Simulation summary

## monoclinic HfO$_2$, Lu–Sr defect pair (LuHf–SrHf)
HSE06 results
binding energy (positive if they attract) (Fermi level at mid-gap): -0.37 eV
binding energy (positive if they attract) (Fermi level at the conduction band's bottom): -0.37 eV